First-principles data

elementary step SiCl2N(CH3)2* + * → SiClN(CH3)2* + Cl* on tetragonal MoSi2(112) with Si termination / harmonic transition-state theory on optB88-vdW//rev-vdW-DF2 (remark: the same calculation in rev-vdW-DF2 missed its lab check on barriers) / 200 °C forward rate constant, log10(k/s⁻¹) 10.3 / 300 °C forward rate constant, log10(k/s⁻¹) 10.8 / 400 °C forward rate constant, log10(k/s⁻¹) 11.1 / base-10 logarithm of the per-site reverse rate constant in s⁻¹ at 300 °C and unit coverages 9.5
elementary step Co(cyclo[C(CHCH3)CHCHCHCH])* → Co* + cyclo[C(CHCH3)CHCHCHCH]* over CoSi2(111) with Si termination / harmonic transition-state theory on RPBE//rev-vdW-DF2 (remark: the program warned about an electronic state) / 200 °C forward rate constant, log10(k/s⁻¹) -1.9 / 300 °C forward rate constant, log10(k/s⁻¹) 0.7 / 400 °C forward rate constant, log10(k/s⁻¹) 2.5 / base-10 logarithm of the per-site reverse rate constant in s⁻¹ at 300 °C and unit coverages 8.4
the reaction Ru(dmpd)2* + O* → Ru(CH3C(CH2)CHC(CH2)CH2)(dmpd)* + OH* on Ru(10-15), dmpd: 2,4-dimethylpentadienyl / harmonic transition-state theory on optB88-vdW//rev-vdW-DF2 (remark: the same calculation in rev-vdW-DF2 missed its lab check on barriers; a much lower path may exist) / log10 k_fwd (s⁻¹ per site, unit coverages) at 200 °C -8.9 / log10 k_fwd (s⁻¹ per site, unit coverages) at 300 °C -5.1 / log10 k_fwd (s⁻¹ per site, unit coverages) at 400 °C -2.4 / base-10 logarithm of the per-site reverse rate constant in s⁻¹ at 300 °C and unit coverages -15.0
the reaction CH3N(C)CH3* → CH3N(C)CH2* + H* on W(110) / harmonic transition-state theory on rev-vdW-DF2 (remark: this method missed its lab check on barriers) / 200 °C forward rate constant, log10(k/s⁻¹) 6.8 / 300 °C forward rate constant, log10(k/s⁻¹) 7.8 / 400 °C forward rate constant, log10(k/s⁻¹) 8.5 / base-10 logarithm of the per-site reverse rate constant in s⁻¹ at 300 °C and unit coverages 4.1
the reaction C2* → 2 C* on Sc/Si-terminated ScSi(010) (axes c < a < b) / harmonic transition-state theory on optB88-vdW//rev-vdW-DF2 (remark: the same calculation in rev-vdW-DF2 missed its lab check on barriers) / 200 °C forward rate constant, log10(k/s⁻¹) -13.4 / 300 °C forward rate constant, log10(k/s⁻¹) -8.8 / 400 °C forward rate constant, log10(k/s⁻¹) -5.6 / base-10 logarithm of the per-site reverse rate constant in s⁻¹ at 300 °C and unit coverages 3.0
reaction Mo(NH3)(Cp)* → Mo(Cp)* + NH3* on Mo/N-terminated β-Mo2N(001) / harmonic transition-state theory on RPBE//rev-vdW-DF2 / 200 °C forward rate constant, log10(k/s⁻¹) 11.8 / 300 °C forward rate constant, log10(k/s⁻¹) 12.1 / 400 °C forward rate constant, log10(k/s⁻¹) 12.3
surface reaction MoF6(ads) + Si(ads) → MoF5(ads) + SiF(ads) on Mo(110) bearing 10.7 preadsorbed Si per nm², 1.12 nm² cell / harmonic transition-state theory on optB88-vdW//rev-vdW-DF2 (remark: the same calculation in rev-vdW-DF2 missed its lab check on clean surfaces' barriers; the surface itself rearranges; an adsorbed state may be short-lived; only an estimate, as no saddle converged; may be too fast, as any rise to the separated fragments isn't counted; further bonds break past the saddle) / log10 k_fwd (s⁻¹ per site, unit coverages) at 200 °C 6.8 / log10 k_fwd (s⁻¹ per site, unit coverages) at 300 °C 7.8 / log10 k_fwd (s⁻¹ per site, unit coverages) at 400 °C 8.5
the reaction cyclo[CH2CH2CH2CHCHCH]* → chd* + H* on Co(0001), chd: 1,3-cyclohexadiene / harmonic transition-state theory on RPBE//rev-vdW-DF2 / 200 °C forward rate constant, log10(k/s⁻¹) 7.0 / 300 °C forward rate constant, log10(k/s⁻¹) 8.1 / 400 °C forward rate constant, log10(k/s⁻¹) 8.8 / base-10 logarithm of the per-site reverse rate constant in s⁻¹ at 300 °C and unit coverages 8.1
the reaction Ti(C2H5)(CH3)Cl2* + H* → Ti(CH3)Cl2* + C2H6* on Al-terminated γ-TiAl(110) / harmonic transition-state theory on optB88-vdW//rev-vdW-DF2 (remark: the same calculation in rev-vdW-DF2 missed its lab check on barriers; a much lower path may exist) / log10 k_fwd (s⁻¹ per site, unit coverages) at 200 °C -1.0 / log10 k_fwd (s⁻¹ per site, unit coverages) at 300 °C 1.6 / log10 k_fwd (s⁻¹ per site, unit coverages) at 400 °C 3.4 / base-10 logarithm of the per-site reverse rate constant in s⁻¹ at 300 °C and unit coverages 0.9
SiCl3N(C(CH3)(NCH3))(CH3)* → Me-amd* + SiCl3* on the Ni/Si-terminated NiSi(111) surface, Me-amd: N,N'-dimethylacetamidinate / harmonic transition-state theory on RPBE//rev-vdW-DF2 (remark: a lower, chelated state may have been missed; only an estimate, as no saddle converged; the reactant is unbound in this method, so this means little) / 200 °C forward rate constant, log10(k/s⁻¹) 5.6 / 300 °C forward rate constant, log10(k/s⁻¹) 7.0 / 400 °C forward rate constant, log10(k/s⁻¹) 8.0
the reaction SiOC(CH3)(CHC(CH3)(O))* → acac* + Si* on Rh(211), acac: acetylacetonate / harmonic transition-state theory on RPBE//rev-vdW-DF2 / 200 °C forward rate constant, log10(k/s⁻¹) 3.6 / 300 °C forward rate constant, log10(k/s⁻¹) 5.4 / 400 °C forward rate constant, log10(k/s⁻¹) 6.6 / base-10 logarithm of the per-site reverse rate constant in s⁻¹ at 300 °C and unit coverages 5.4
CH3CHCH* ⟶ CH3CCH* + H* at the Si-terminated (011) facet of PtSi (lattice constants b < a < c) / harmonic transition-state theory on optB88-vdW//rev-vdW-DF2 (remark: the same calculation in rev-vdW-DF2 missed its lab check on barriers) / 200 °C forward rate constant, log10(k/s⁻¹) -3.1 / 300 °C forward rate constant, log10(k/s⁻¹) -0.5 / 400 °C forward rate constant, log10(k/s⁻¹) 1.4 / base-10 logarithm of the per-site reverse rate constant in s⁻¹ at 300 °C and unit coverages -0.6
reaction Al(CH3CH(CH2)CH3)2(iPr-amd)* → Al(CH3CH(CH2)CH3)(iPr-amd)* + CH3CH(CH2)CH3* on Al/Ni-terminated NiAl(110), iPr-amd: N,N'-diisopropylacetamidinate / harmonic transition-state theory on RPBE//rev-vdW-DF2 (remark: the reactant is unbound in this method, so this means little) / 200 °C forward rate constant, log10(k/s⁻¹) -3.5 / 300 °C forward rate constant, log10(k/s⁻¹) -0.8 / 400 °C forward rate constant, log10(k/s⁻¹) 1.1
the reaction SiH2CH3* → CH3* + SiH2* on Ru/Si-terminated CsCl-type RuSi(110) / harmonic transition-state theory on RPBE//rev-vdW-DF2 / 200 °C forward rate constant, log10(k/s⁻¹) -1.3 / 300 °C forward rate constant, log10(k/s⁻¹) 1.1 / 400 °C forward rate constant, log10(k/s⁻¹) 2.8 / base-10 logarithm of the per-site reverse rate constant in s⁻¹ at 300 °C and unit coverages 9.6
the reaction CHOH* → CH* + OH* on Ir(111) / harmonic transition-state theory on r2SCAN+rVV10//rev-vdW-DF2 (remark: the same calculation in rev-vdW-DF2 missed its lab check on barriers) / 200 °C forward rate constant, log10(k/s⁻¹) 6.9 / 300 °C forward rate constant, log10(k/s⁻¹) 7.8 / 400 °C forward rate constant, log10(k/s⁻¹) 8.5 / base-10 logarithm of the per-site reverse rate constant in s⁻¹ at 300 °C and unit coverages 4.2
surface step Al(CH3)2* + ScCl3* → Al(CH3)2Cl* + ScCl2* on the Al/Sc-terminated (111) face of Al3Sc / harmonic transition-state theory on r2SCAN+rVV10//rev-vdW-DF2 (remark: the same calculation in rev-vdW-DF2 missed its lab check on barriers; the saddle is only one stage's, and another may be higher; DFT didn't follow the whole path) / log10 k_fwd (s⁻¹ per site, unit coverages) at 200 °C 0.6 / log10 k_fwd (s⁻¹ per site, unit coverages) at 300 °C 2.6 / log10 k_fwd (s⁻¹ per site, unit coverages) at 400 °C 4.1 / base-10 logarithm of the per-site reverse rate constant in s⁻¹ at 300 °C and unit coverages 10.0
the reaction SiCl2N(CH3)2* → N(CH3)2* + SiCl2* on Si-terminated IrSi(011) (axes b < a < c) / harmonic transition-state theory on r2SCAN+rVV10//rev-vdW-DF2 (remark: the same calculation in rev-vdW-DF2 missed its lab check on barriers) / 200 °C forward rate constant, log10(k/s⁻¹) 7.5 / 300 °C forward rate constant, log10(k/s⁻¹) 8.6 / 400 °C forward rate constant, log10(k/s⁻¹) 9.3 / base-10 logarithm of the per-site reverse rate constant in s⁻¹ at 300 °C and unit coverages 8.4
decomposition of adsorbed CCCHCCC to adsorbed CCHCC and adsorbed C2 on Al/Ir-terminated IrAl(110) / harmonic transition-state theory on optB88-vdW//rev-vdW-DF2 (remark: the same calculation in rev-vdW-DF2 missed its lab check on barriers) / 200 °C forward rate constant, log10(k/s⁻¹) -2.6 / 300 °C forward rate constant, log10(k/s⁻¹) 0.1 / 400 °C forward rate constant, log10(k/s⁻¹) 2.0 / base-10 logarithm of the per-site reverse rate constant in s⁻¹ at 300 °C and unit coverages 1.4
the reaction CH3CH(CH3)NCHCNCH(CH3)CH3* → CH3CH(CH3)NCCHNC(CH3)CH3* + H* on Co/Si-terminated CoSi(100) / harmonic transition-state theory on rev-vdW-DF2 (remark: this method missed its lab check on barriers) / 200 °C forward rate constant, log10(k/s⁻¹) 4.4 / 300 °C forward rate constant, log10(k/s⁻¹) 5.8 / 400 °C forward rate constant, log10(k/s⁻¹) 6.8 / base-10 logarithm of the per-site reverse rate constant in s⁻¹ at 300 °C and unit coverages 9.5
reaction Ti(N(CH3)2)(NH2)(Cp)* → Ti(N(CH3)2)(Cp)* + NH2* on N/Ti-terminated TiN(100) / harmonic transition-state theory on r2SCAN+rVV10//rev-vdW-DF2 (remark: the same calculation in rev-vdW-DF2 missed its lab check on barriers) / 200 °C forward rate constant, log10(k/s⁻¹) -0.6 / 300 °C forward rate constant, log10(k/s⁻¹) 1.8 / 400 °C forward rate constant, log10(k/s⁻¹) 3.4 / base-10 logarithm of the per-site reverse rate constant in s⁻¹ at 300 °C and unit coverages 9.6
splitting of cyclo[CH(SiI)CHCHCHCH]* into cyclopentadienyl* and SiI* on C54-type TiSi2(111) with Si termination / harmonic transition-state theory on r2SCAN+rVV10//rev-vdW-DF2 (remark: the same calculation in rev-vdW-DF2 missed its lab check on barriers) / 200 °C forward rate constant, log10(k/s⁻¹) 5.3 / 300 °C forward rate constant, log10(k/s⁻¹) 6.6 / 400 °C forward rate constant, log10(k/s⁻¹) 7.5
surface reaction TaHI4_ads + H_ads → TaI4_ads + H2_ads on Al-terminated Al3Ta(110) / harmonic transition-state theory on RPBE//rev-vdW-DF2 / log10 k_fwd (s⁻¹ per site, unit coverages) at 200 °C 1.1 / log10 k_fwd (s⁻¹ per site, unit coverages) at 300 °C 3.2 / log10 k_fwd (s⁻¹ per site, unit coverages) at 400 °C 4.7 / base-10 logarithm of the per-site reverse rate constant in s⁻¹ at 300 °C and unit coverages -1.2
the reaction CHCCH* → CHCC* + H* on N-terminated ε-TaN(10-11) / harmonic transition-state theory on optB88-vdW//rev-vdW-DF2 (remark: the same calculation in rev-vdW-DF2 missed its lab check on barriers) / 200 °C forward rate constant, log10(k/s⁻¹) 6.9 / 300 °C forward rate constant, log10(k/s⁻¹) 8.1 / 400 °C forward rate constant, log10(k/s⁻¹) 9.0 / base-10 logarithm of the per-site reverse rate constant in s⁻¹ at 300 °C and unit coverages 3.5
SiF2CH3(ads) → SiFCH3(ads) + F(ads) on Ni-terminated δ-Ni2Si(100) (axes b < a < c) / harmonic transition-state theory on rev-vdW-DF2 (remark: this method missed its lab check on barriers) / 200 °C forward rate constant, log10(k/s⁻¹) 3.9 / 300 °C forward rate constant, log10(k/s⁻¹) 5.5 / 400 °C forward rate constant, log10(k/s⁻¹) 6.6 / base-10 logarithm of the per-site reverse rate constant in s⁻¹ at 300 °C and unit coverages 10.6